DFT results

Ge₂HNi₆ (space group Fm-3m, #225) by r²SCAN => intraband plasma frequency 3.49 eV, root-mean-square Fermi velocity 3.64 ×10⁵ m/s, product of electrical resistivity ρ and carrier mean free path λ 15.5 ×10⁻¹⁶ Ω m²